First-principles data

rhombohedral Bi₂Se₃, Cᵢ center; r2SCAN+rVV10 (remark: the spin is unsure; a lower state may be missing); C site-projected magnetic moment inside the PAW augmentation sphere, defect charge +3: 0.31 μ_B; C site-projected magnetic moment inside the PAW augmentation sphere, defect charge +1: 0.09 μ_B; C site-projected magnetic moment inside the PAW augmentation sphere, defect charge 0: 0.15 μ_B